Computed values

Formula  System  Method  Remark  Result
dried a-SiO2 with strained, exposed Si sites and 1.4 free OH/nm²  tricarbonyl(trimethylenemethane)ruthenium adsorbed on a full inhibitor layer of aniline (bound by aniline → C6H6N* + H*; 1.4 per nm²), 1.45 nm² surface unit cell, gas-phase pressure of 10 Pa  transition-state theory on r2SCAN+rVV10  not checked against measurements; one patch of a glass that a learned potential made; the slab has a lower form; with estimated vibrations  log10(θ) at adsorption-desorption equilibrium for the intact molecule, 250 °C, reactions ignored -8.0
(Mg, Hf)-codoped w-GaN with Mg on 8.33% and Hf on 8.33% of cation sites  cell and ions relaxed to zero stress, single Ga40Mg4Hf4N48 SQS cell  GGA-PBEsol  not checked against measurements  k_t^2 4.2 %